First-principles data

According to PBEsol, NbTl2CsTe4 (#121) has a formation energy per atom of -0.4 eV atom⁻¹. According to PBEsol, Zn3Cd3S4Te2 (#156) has a computed largest E_g near the Fermi energy of 0.377 eV and a computed energy separation between the highest filled and lowest empty states of 0.377 eV. At the HSE06 level, RuIr2Cu2Al4 (I-4m2) shows a computed bandgap of 0.0 eV. According to r2SCAN+SOC, purple plague (AuAl2) (#225) has an average DOS within approximately ±0.4 eV of the Fermi level of 0.279 states/eV per atom. According to PBEsol, the point defect Pt_Co in RuCoSrGe2 (#119) (1 in 5) has an average DOS within approximately ±0.4 eV of the Fermi level of 0.489 states/eV per atom. According to r2SCAN, an In3PdSc4(110) slab (#123) (4.6 Å film) has an average DOS within approximately ±0.2 eV of the Fermi level of 0.955 states/eV per atom. According to r2SCAN, the neutral point defect H_i in HfSc2S4 (#65) (28-atom cell) has a maximum host-atom displacement of 0.213 angstrom. At the rVV10 level, Sn3TiS5Se3 (#6) shows a formation energy per atom of -0.6 eV atom⁻¹. According to PBEsol, NiCo3Mn4 (#139) has a lowest optical phonon frequency at Γ (imaginary shown as negative) of 197.2 1/cm. According to AM05, SrLa2 (I4/mmm) has an elastic Debye temperature θ_D of 151.4 K. At the PBEsol level, the point defect Cd_Mo in molybdenum phosphide (#156) (1 in 18) shows an average DOS within approximately ±0.4 eV of the Fermi level of 0.383 states/eV per atom. At the mBEEF level, Hg substituting for Ga (site 1 of 2) in SrGa4O7 (C2/c) (1 in 8) shows a net spin magnetization integrated over the cell of 1 μ_B and a maximum local spin moment of 0.209 μ_B. According to r2SCAN, the point defect Pt_Zn in zinc tungstate (#13) (1 in 4) has a computed largest E_g near the Fermi energy of 1.327 eV and a computed energy separation between the highest filled and lowest empty states of 0.000 eV. At the PBEsol level, a CaBSi(11-20) slab (#187) (10.6 Å film) shows a surface energy σ of 1.6 J/m2. According to PBEsol, Ti substituting for Li in Li (Immm) (1 in 48) has an average DOS within approximately ±0.4 eV of the Fermi level of 0.514 states/eV per atom, a spin polarization around the Fermi energy of 7.36 % and a net spin magnetization integrated over the cell of 3.045 μ_B. According to HSE12s, a thin (001)-oriented layer of CeTeCl (about 8 Å thick) has a maximum local spin moment of 0.992 μ_B. According to LDA, the (101) surface of Sc2GaSn3 (I41/amd) (8.2 Å film) (remark: doubtful: it includes the strain energy of another functional's geometry) has a surface energy σ of 1.2 J/m2. At the r2SCAN level, NiPt2W (#139) shows a formation energy per atom of -0.2 eV atom⁻¹. According to r2SCAN+rVV10, the point defect Ag_Cu in Cu2AuPd5 (#139) (1 in 8) has an average DOS within approximately ±0.4 eV of the Fermi level of 0.807 states/eV per atom. At the SevenNet-0+D3(BJ) (machine-learned potential) level, Pt3Cs2S4 (#69) shows a formation energy per atom of -0.8 eV atom⁻¹. According to r2SCAN, the point defect Ga_Sn in Sn2Rh (#140) (1 in 16) has an average DOS within approximately ±0.4 eV of the Fermi level of 0.362 states/eV per atom. At the r2SCAN level, an AgGe2As3(010) slab (#9) (18.3 Å film) shows a surface energy σ of 0.6 J/m2. According to HSE06, a K3Cl2I(11-20) slab (#164) (9.2 Å film) has a computed bandgap of 4.6 eV. At the r2SCAN+D3(BJ)-ATM level, InRh4Se8 (#216) shows a mean atomic volume of 23 Å^3/atom.